Computed values

- MgCdHg₂Se₄ [I4̄2m]: LDA (remark: without LO-TO splitting) highest phonon wavenumber at q = 0 (without LO–TO splitting) 285 cm^-1
- Zr₇Cr [Cmmm], on the lattice of Ta7Cr: r2SCAN (remark: without LO-TO splitting) highest phonon wavenumber at q = 0 (without LO–TO splitting) 253 cm^-1
- LiYNiSi [F4̄3m]: r2SCAN (remark: without LO-TO splitting) highest phonon wavenumber at q = 0 (without LO–TO splitting) 396 cm^-1
- SnSi3 [P-6m2], +0.5% uniaxial strain along [0001]: PBEsol (remark: without LO-TO splitting) highest phonon wavenumber at q = 0 (without LO–TO splitting) 458 cm^-1
- hexagonal ZrO, +5.4% shear strain between [0001] and [1-100]: PBEsol (remark: without LO-TO splitting) highest phonon wavenumber at q = 0 (without LO–TO splitting) 550 cm^-1
- BaSrMg [F4̄3m]: HISS (remark: without LO-TO splitting) highest phonon wavenumber at q = 0 (without LO–TO splitting) 140 cm^-1
- GaPSe₄ [P4̄2c], at 1 GPa: rVV10 (remark: without LO-TO splitting) highest phonon wavenumber at q = 0 (without LO–TO splitting) 410 cm^-1
- InGa4P3Sb2 [R3m], +1.5% biaxial strain in the (0001) plane: PBEsol (remark: without LO-TO splitting) highest phonon wavenumber at q = 0 (without LO–TO splitting) 349 cm^-1
- Zn₃CdSSe₂Te [P1], +0.8% uniaxial strain along [001]: PBEsol (remark: without LO-TO splitting) highest phonon wavenumber at q = 0 (without LO–TO splitting) 289 cm^-1
- SrBaSi [P42/mmc]: r2SCAN (remark: without LO-TO splitting) highest phonon wavenumber at q = 0 (without LO–TO splitting) 212 cm^-1
- Au₂Te₂Se [C2/m]: optB88-vdW (remark: without LO-TO splitting) highest phonon wavenumber at q = 0 (without LO–TO splitting) 118 cm^-1
- CaCd₂ZnSe₄ [R3m]: LDA (remark: without LO-TO splitting) highest phonon wavenumber at q = 0 (without LO–TO splitting) 264 cm^-1
- CuZnBi [F-43m]: PBEsol (remark: without LO-TO splitting) highest phonon wavenumber at q = 0 (without LO–TO splitting) 156 cm^-1
- BaPdAlIn [R3m]: PBEsol (remark: without LO-TO splitting) highest phonon wavenumber at q = 0 (without LO–TO splitting) 270 cm^-1
- HfZr₂SiO₈ [I4̄2m], at 10 GPa: r2SCAN (remark: without LO-TO splitting) highest phonon wavenumber at q = 0 (without LO–TO splitting) 884 cm^-1
- CdZn3O4 [P-4m2]: PBEsol (remark: without LO-TO splitting) highest phonon wavenumber at q = 0 (without LO–TO splitting) 521 cm^-1
- BaMg₂N₂ [P3̄m1], at 6 GPa: r2SCAN (remark: without LO-TO splitting) highest phonon wavenumber at q = 0 (without LO–TO splitting) 528 cm^-1
- Ag₂HgGeS₄ [I4̄2m]: PBEsol (remark: without LO-TO splitting) highest phonon wavenumber at q = 0 (without LO–TO splitting) 363 cm^-1
- In₂Ga₃As₄Sb [R3m], +2% biaxial strain in the (0001) plane, other dimensions held: PET-OMAD-S (machine-learned potential) (remark: without LO-TO splitting) highest phonon wavenumber at q = 0 (without LO–TO splitting) 242 cm^-1
- Zr₄SiC₂Sb [P6̄m2]: PBEsol (remark: without LO-TO splitting) highest phonon wavenumber at q = 0 (without LO–TO splitting) 557 cm^-1
- Ag2ZnPbS4 [I-4], -0.5% biaxial strain in the (001) plane: PET-OMat-S (machine-learned potential) (remark: without LO-TO splitting) highest phonon wavenumber at q = 0 (without LO–TO splitting) 277 cm^-1
- Cs₂LiYBr₆ [Fm3̄m]: PBEsol (remark: without LO-TO splitting) highest phonon wavenumber at q = 0 (without LO–TO splitting) 228 cm^-1
- Nb₂MnVPt₄ [Cmmm]: r2SCAN (remark: without LO-TO splitting) highest phonon wavenumber at q = 0 (without LO–TO splitting) 243 cm^-1
- HgCdSTe [P3m1]: PBEsol (remark: without LO-TO splitting) highest phonon wavenumber at q = 0 (without LO–TO splitting) 241 cm^-1